beta-Si3N4 [P63/m], interstitial N, charge 0, C1 but nearly Cs symmetry by PBEsol at r²SCAN's lattice → bond length N-N (at the defect) 1.317 Å
Sr5Al9 [R-3m], r2SCAN structure by HSE06 hybrid DFT → ballistic conductance per area (across the (0001) plane) 0.118 ×10¹⁵ S/m², ballistic conductance per area (across the (10-10) plane) 0.335 ×10¹⁵ S/m², ballistic conductance per area (across the (11-20) plane) 0.341 ×10¹⁵ S/m², ballistic conductance per area (across the (10-11) plane) 0.333 ×10¹⁵ S/m²
pair of neutral Tl atoms in vacuum, lowest electronic state found, relative to the separate atoms by scalar-relativistic ωB97M-V (remark: not checked against measurements; lacks spin-orbit coupling, which matters here) → interaction energy (1.2 Å apart) 177.4 eV, interaction energy (1.3 Å apart) 116.9 eV, interaction energy (1.4 Å apart) 76.52 eV, interaction energy (1.5 Å apart) 50.00 eV, interaction energy (1.6 Å apart) 32.64 eV, interaction energy (1.8 Å apart) 13.68 eV
SiH(NMe2)3 adsorbed on amorphous HfO2 with 6.7 OH per nm², coverage 0.84 per nm², intact by r²SCAN+rVV10 (remark: not checked against measurements; one small patch, and a learned potential made the glass) → adsorption energy (negative if bound) -1.25 eV
ZnInGaO4 [R3m], substitutional Cd on the Ga site (CdGa) by r²SCAN with HSE06 band edges (remark: a further charge may be stable; this method missed its lab check) → highest stable charge 0.00 e, lowest stable charge -1 e
hydroxylated bixbyite In2O3(111), with 3.4 bridging OH per nm², after replacing 2.3 OH per nm² by Cl, 1.78 nm² cell by r²SCAN+rVV10 → mean Bader charge before the modification (surface In bonded to 1 Cl of the added atoms) 1.96 e, mean Bader charge after the modification (surface In bonded to 1 Cl of the added atoms) 1.93 e, mean length of the intact back bonds to O before the modification (surface In bonded to 1 Cl of the added atoms) 2.200 Å, mean length of the intact back bonds to O after the modification (surface In bonded to 1 Cl of the added atoms) 2.184 Å
gas-phase dissociative electron attachment e⁻ + TiCl2(NMe2) → TiCl2 + NMe2⁻ by r²SCAN-D4//ωB97X-D3(BJ) (remark: not checked against measurements) → thermochemical threshold energy at 0 K 3.10 eV
silicon (100) surface in the 2×1 reconstruction with one hydrogen atom bonded to each dimer atom, intact adsorbed GaCl3, coverage 0.85 per nm² by r²SCAN on r²SCAN+rVV10 geometries (remark: at best metastable, as a reacted form is lower) → shift of the vacuum level by the adsorbate (relative to the adsorbate-free surface) 0.67 eV
pseudomorphic Zr/TiN(111) with 1.0 ML of O substituting for the next N layer, 3 monolayers by r²SCAN+rVV10 (remark: an idealized termination) → work function 4.45 eV, shortest distance from the first layer to substrate O 2.33 Å, Bader charge per atom of the first layer 0.63 e, magnitude of the top layer's Hirshfeld spin moment per atom 0.52 μB, top layer's d-band centre relative to the Fermi level 1.66 eV
gas-phase reaction SiH3(OPh) → SiH3 + OPh by PBE0-D3(BJ) (remark: not checked against measurements) → bond dissociation enthalpy at 298 K 366.2 kJ/mol, reaction entropy at 298 K and 1 bar 165 J/(mol K)
methylated amorphous SiO2 with 2.8 × 10¹⁴ Si-CH3/cm² and 1.4 × 10¹⁴ OH/cm² (SiOCH model), reaction O-H* + MoO2Cl2 → O-MoO2Cl* + HCl at a full inhibitor layer of trimethoxy(propyl)silane (bound by Si(nPr)(OMe)3 + H* → SiC5H13O2* + CH4O; 0.7 per nm²), 1.45 nm² cell, gas at 10 Pa by transition-state theory on rev-vdW-DF2//r²SCAN+rVV10 (remark: not checked against measurements; one patch of a glass that a learned potential made; the slab may have a lower form; with estimated vibrations) → Arrhenius activation energy of the reaction from the adsorbed state (400 °C) 1.13 eV, log10 of the rate constant of the reaction from the adsorbed state in s⁻¹ (400 °C) 4.8, log10 of the reverse rate constant in s⁻¹ (400 °C) 8.0, log10 of the reaction probability per collision (400 °C) -10.4
C2 on Ni-terminated δ-Ni2Si(100), axes b < a < c by rev-vdW-DF2 (remark: this method missed its lab check) → formation energy (against CH4(g) and H2(g)) 3.85 eV
CHCNH2 adsorbed on Ni/Si-terminated NiSi(111) by rev-vdW-DF2 (remark: this method missed its lab check on binding energies) → harmonic free energy of adsorption at 10 Pa (200 °C) -1.77 eV, harmonic free energy of adsorption at 10 Pa (300 °C) -1.49 eV, harmonic free energy of adsorption at 10 Pa (400 °C) -1.20 eV
non-crystalline SiCN hydrogenated to 39 at.% H (cell formula Si36N22C28H54), one CH4 molecule, at one cell's bottleneck, in a ring of 13 Si, 10 C and 3 N atoms, centred 1.67 Å from the nearest atom of the undisturbed glass, closest contact H to H 1.75 Å by transition-state theory on r²SCAN+rVV10 (remark: not checked against measurements; the glass is a bond-switching model; uncertain by an order of magnitude or more; a real film may be far more permeable) → log10 of the permeability in mol/(m s Pa) (that cell's, dilute gas, 25 °C) -29.9, log10 of the permeability in mol/(m s Pa) (that cell's, dilute gas, 200 °C) -24.4, log10 of the permeability in mol/(m s Pa) (that cell's, dilute gas, 400 °C) -21.5
an isolated pair of neutral K and Tl atoms, lowest electronic state found by scalar-relativistic r²SCAN → energy of the next electron configuration found above the lowest (2.2 Å apart) 0.65 eV, energy of the next electron configuration found above the lowest (2.4 Å apart) 0.37 eV, energy of the next electron configuration found above the lowest (2.6 Å apart) 0.10 eV, energy of the next electron configuration found above the lowest (2.8 Å apart) 0.14 eV, energy of the next electron configuration found above the lowest (3 Å apart) 0.34 eV
W2C [P-31m], vacancy-assisted Al migration, on W's site, paired with a vacancy of W by r2SCAN meta-GGA → Bader charge of Al (in the lowest state) 2.20 e, magnetic moment of Al (in the lowest state) 0.0 μB, relaxation volume (in the lowest state) -5.1 Å³, shortest Al-C distance (in the lowest state) 2.10 Å
gas-phase reaction GaMe2(nBu) → GaHMe2 + C4H8, C4H8: 1-butene by ωB97M(2)//PBE0-D3(BJ) (remark: the same calculation in ωB97M-V missed its lab check) → activation enthalpy at 298 K (one step) 137.3 kJ/mol
gas-phase dissociative ionization e⁻ + PH2(NHtBu) → PH(NHtBu) + H⁺ + 2 e⁻ by B2GP-PLYP-D3(BJ)//ωB97X-D3(BJ) (remark: not checked against measurements) → thermochemical threshold energy at 0 K 16.66 eV
amorphous In-Ga-Zn oxide (In:Ga:Zn = 1:3:2), Zn atom (bonded to 4 O; to 5 O without the defect; 2.26 Å from the defect) at an O vacancy holding one H (charge +1; as H on metal; the missing O was bonded to 1 Ga and 3 Zn; nearest metals Ga at 1.7 Å, Zn at 2.1 Å, Zn at 2.1 Å, Zn at 2.3 Å and Ga at 3.0 Å) by LAK on r²SCAN geometries (remark: such values missed their lab check; a learned potential made the glass) → quadrupole coupling C_Q of ⁶⁷Zn -36.2 MHz
bcc W(110) / 3 atomic planes of N-terminated rock-salt TiN(111) / fcc Cu(111) junction, listed from the bottom up, matched at 10:9:12 surface cells, strained by up to 2.2%, each crystal's close-packed rows turned from the last one's by 0° then 29° by r2SCAN meta-GGA (remark: an idealized interface) → net Bader charge per area of the lower W 11.2 e/nm², net Bader charge per area of the TiN -15.6 e/nm², net Bader charge per area of the upper Cu 4.3 e/nm²
AlN(10-10), with one OH on each top Al and one H on each top N, Cl atom (no bond to the surface; accepting an H bond from N, accepting 2 H bonds from O) of reacted SiCl4 (split into Cl3Si (on O) and Cl (with no bond to the surface)), coverage 1.08 per nm² by r²SCAN on r²SCAN+rVV10 geometries (remark: the surface is metastable, as it has a lower form; other products may be lower) → Bader charge of Cl (ground state) -0.75 e, Bader charge of Cl (with the core hole, counting its charge) 0.03 e, adsorbate's gain of Bader electrons with the core hole (which overstates the charge transfer) 0.19
gas-phase dissociative electron attachment e⁻ + GeMe3(CH2tBu) → GeMe3⁻ + CH2tBu by PBE0-D3(BJ)//ωB97X-D3(BJ) (remark: not checked against measurements) → thermochemical threshold energy at 0 K 2.08 eV
gaseous Zr(SiMe3)Cl3, name: trichloro(trimethylsilyl)zirconium by binary-encounter-Bethe (BEB) theory on Hartree-Fock orbitals with an ωB97M-V threshold (remark: not checked against measurements; Hartree-Fock's electronic state may differ from DFT's) → electron-impact ionization rate coefficient (Maxwellian electrons, kT = 2 eV) 5.8e-16 m³/s, electron-impact ionization rate coefficient (Maxwellian electrons, kT = 3 eV) 4.7e-15 m³/s, electron-impact ionization rate coefficient (Maxwellian electrons, kT = 5 eV) 3.2e-14 m³/s, electron-impact ionization rate coefficient (Maxwellian electrons, kT = 10 eV) 1.7e-13 m³/s
gas-phase reaction SiF3(OtBu) → SiF3(OH) + Me2C=CH2 by ωB97M(2)//PBE0-D3(BJ) (remark: not checked against measurements) → activation enthalpy at 298 K (one step) 206.9 kJ/mol